Calculated properties

| compound | system | method | remark | shortest bond length Cu-Cu [Å] | longest bond length Cu-Cu [Å] | bond length Cu-Si (to the adsorbate) [Å] |
|---|---|---|---|---|---|---|
| uncovered (110) face of copper | surface Cu atom (bonded to 7 Cu, and to Si of the adsorbate; 0.1 Å above the adsorbate-free surface's top heavy atom; one of 2 alike) beside the adsorbed product of the step SiMe3(NMe2) → SiMe3* + NMe2*, surface coverage 0.93 nm⁻² | r2SCAN+rVV10 | the product may have lower forms | 2.42 | 2.59 | 2.51 |